| crystal | system | method | remark | result |
|---|---|---|---|---|
| gas-phase reaction TaCl3(OiPr)2 → TaCl2(OiPr)2 + Cl | - | ωB97M-V//PBE0-D3(BJ) | - | bond strength as the dissociation enthalpy at T = 298 K 402.3 kJ mol⁻¹; Gibbs energy change on reaction at 298 K and 1 bar 358 kJ mol⁻¹; Gibbs energy change on reaction at 500 K and 1 bar 327 kJ mol⁻¹; Gibbs energy change on reaction at 700 K and 1 bar 296 kJ mol⁻¹ |
| the gas-phase reaction SiF4(CO) → SiF4 + CO | - | ωB97M(2)//PBE0-D3(BJ) | not checked against measurements; a ligand is only loosely held | bond strength as the dissociation enthalpy at T = 298 K 2.8 kJ mol⁻¹ |
| the gas-phase reaction FeCpMe(CO)2 → FeCpMe(CO) + CO | - | CCSD(T)//PBE0-D3(BJ) | a large T1 diagnostic | bond strength as the dissociation enthalpy at T = 298 K 171.1 kJ mol⁻¹ |
| the gas-phase reaction ReBr(CO)5 → Re(CO)5 + Br | - | CCSD(T)//PBE0-D3(BJ) | - | bond strength as the dissociation enthalpy at T = 298 K 319.1 kJ mol⁻¹ |
| gas-phase reaction WOI4 → WOI3 + I | - | r2SCAN-D4//PBE0-D3(BJ) | - | bond strength as the dissociation enthalpy at T = 298 K 129.7 kJ mol⁻¹ |
| gas-phase reaction Hf(OMe)3(OEt) → Hf(OMe)2(OEt) + OMe | - | PBE0-D3(BJ) | not checked against measurements | bond strength as the dissociation enthalpy at T = 298 K 462.5 kJ mol⁻¹; entropy of reaction at 298 K and 1 bar 183 J/(mol K) |
| gas-phase reaction Cr(acnac)3 → Cr(acnac)2 + acnac | acnac: 4-methylamino-3-penten-2-onato | PBE0-D3(BJ) | not checked against measurements | bond strength as the dissociation enthalpy at T = 298 K 285.9 kJ mol⁻¹; entropy of reaction at 298 K and 1 bar 241 J/(mol K) |
| gas-phase reaction Si(tBu)(NMe2)3 → Si(NMe2)3 + tBu | - | ωB97M(2)//PBE0-D3(BJ) | - | bond strength as the dissociation enthalpy at T = 298 K 340.5 kJ mol⁻¹ |